{"compound": "ZnAlPSe", "space_group": "R3m", "method": "r2SCAN0", "theoretical smallest direct gap [eV]": 4.141}
{"compound": "C49 ZrSi2", "system": "under 12 GPa pressure", "method": "PET-OMat-S (machine-learned potential)", "remark": "without LO-TO splitting", "highest zone-center phonon [cm-1]": 466}
{"compound": "tetragonal YC2", "space_group": "I4/mmm", "system": "under biaxial strain of -2% in the (001) plane", "method": "HISS", "theoretical band gap [eV]": 0.00, "experimental value": "unstrained YC2 (CaC2 type (C11a), body-centred tetragonal, I4/mmm): band gap 0 eV (a metal, no gap)"}
{"compound": "Cs2MgIBr3", "space_group": "Immm", "method": "DFT (PBEsol)", "hole mass (harmonic mean over directions) [m_e]": 1.009, "shear modulus (Hill average) [GPa]": 6.58, "Young's modulus (Hill average) [GPa]": 17.35, "highest zone-centre vibration of the computed cell [cm⁻¹]": 220.8, "energy of mixing from Cs2MgBr4 and Cs2MgI4 in the I4/mmm structure [meV/atom]": 27.11, "Poisson's ratio (Hill average)": 0.319}
{"compound": "B2NP", "space_group": "Pmn2_1", "system": "under 12 GPa pressure", "method": "r2SCAN meta-GGA", "lattice constant a [Å]": 2.829, "lattice constant b [Å]": 4.997, "lattice constant c [Å]": 4.664, "density [g/cm³]": 3.354, "mean distance to the nearest neighbour [Å]": 1.657, "shortest distance from N to its first shell of neighbours [Å]": 1.562}
{"compound": "WMo2S5Te", "space_group": "P3m1", "system": "under biaxial strain of +1% in the (0001) plane", "method": "SevenNet-l3i5+D3(BJ) (machine-learned potential)", "energy relative to the unstrained cell [meV/atom]": 2.515, "mean in-plane stress, positive in tension [GPa]": 2.171}
{"compound": "NbAu4", "space_group": "C2/m", "method": "DFT (PBEsol)", "theoretical band gap [eV]": 0.00}
{"compound": "CdSn3Te4", "space_group": "P4/mmm", "method": "DFT (PBEsol)", "remark": "without LO-TO splitting", "highest zone-center phonon [cm-1]": 114}
{"compound": "Cd2HgZnS4", "space_group": "P3m1", "method": "HISS", "theoretical smallest direct gap [eV]": 2.099, "hole mass (harmonic mean over directions) [m_e]": 0.418}
{"compound": "SrSe", "space_group": "P6_3/mmc", "system": "at the lattice parameters of SrTe", "method": "DFT (PBEsol)", "theoretical smallest direct gap [eV]": 1.951, "experimental value": "unstrained SrSe (NaCl structure, Fm-3m): smallest direct gap 4.47 eV (2 K, at X)"}
{"compound": "RuSe2", "space_group": "P4_2/mnm", "method": "HSE12s", "remark": "without LO-TO splitting", "highest zone-center phonon [cm-1]": 296}
{"compound": "HfZrPtS6", "space_group": "P3m1", "method": "HSE06 hybrid DFT", "theoretical band gap [eV]": 1.32}
{"compound": "Sc2ZnGa", "space_group": "P4/mmm", "method": "PET-OMAD-S (machine-learned potential)", "elastic constant C44 [GPa]": 74.52, "Poisson's ratio (Hill average)": 0.262, "longitudinal speed of sound in a polycrystal [km/s]": 5.196, "transverse speed of sound in a polycrystal [km/s]": 2.952, "elastic Debye temperature [K]": 372.8}
{"compound": "CaPd2PAs", "space_group": "I4mm", "method": "DFT-LDA", "remark": "doubtful: it includes the strain energy of another functional's geometry", "formation energy [eV/atom]": -0.83}
{"compound": "ScZn3AlO6", "space_group": "R3m", "method": "DFT (PBEsol)", "lowest optical phonon at the zone centre (negative if imaginary) [cm⁻¹]": 60.50, "mean electronic relative permittivity": 4.221, "mean lattice thermal conductivity at 300 K [W/(m K)]": 19.21, "lattice thermal conductivity across the c axis at 300 K [W/(m K)]": 24.45, "mean lattice thermal conductivity at 300 K with a single isotope of each element [W/(m K)]": 20.10, "long-wavelength refractive index (mean over directions)": 2.055}
{"compound": "Ti3TeO5", "space_group": "P31m", "method": "rVV10", "hole mass (harmonic mean over directions) [m_e]": 2.044, "shear modulus (Hill average) [GPa]": 21.76, "Young's modulus (Hill average) [GPa]": 55.83, "elastic constant C11 [GPa]": 196.7, "elastic constant C12 [GPa]": 57.43}